Simulation summary

## rhombohedral BaMg2As2O8 (R-3, #148), at p = 3 GPa
r2SCAN+D4 results
softest optical mode frequency at q = 0 (negative if unstable): 100.8 cm-1
direction-averaged optical dielectric constant: 3.080
mean long-wavelength refractive index: 1.755
Δn (ne − no): -0.019

## cubic HfOs4Pt (F-43m, #216)
SevenNet-l3i5 (machine-learned potential) results
softest optical mode frequency at q = 0 (negative if unstable): -58.32 cm-1

## trigonal HfSnPtS6 (P3m1, #156)
r2SCAN+D3(BJ) results
softest optical mode frequency at q = 0 (negative if unstable): 22.23 cm-1

## SrTiSb (I4/mmm), -0.5% biaxial strain in the (110) plane
r²SCAN results
softest optical mode frequency at q = 0 (negative if unstable): 80.10 cm-1